Calculated properties

Formula; Case; Method; Remark; Stable charge across the gap of Si [e]
extra oxygen atom in an interstitial position near the (001) Si/SiO2 boundary (atomistic model 3); 0.1 Å deep in the Si from interface 1, bonds to 2 Si at charge 0 vs. 2 Si at charge -2; HISS; "one site in one model; shallow levels aren't counted"; 0.00
Si on Al's site near the interface of Al2O3 on Si(001); bottom Si(001)/a-Al2O3 interface #2, 2.5 Å into the a-Al2O3, site bonded to 4 O; r²SCAN; "one site in one model; shallow levels aren't counted; includes a wider rearrangement of the stack"; 1
a Si dangling bond (backed by two Si and one O) with added Br near the interface of HfO2/SiO2 on Si(001); 0.5 Å into the Si from interface 4, the lower (001) face of Si against SiO2; HISS; "one site in one model; shallow levels aren't counted; a lower structure may be missing; its depth differs with its charge"; 0.00